When B at the Σ7 (0001) twist grain boundary in hcp Ru (0.75 solute atoms per nm²) is calculated with r²SCAN (remark: this method missed its lab check), the segregation energy at the most stable site, relative to the most stable site in bulk Ru (negative = bound) is -1.34 eV.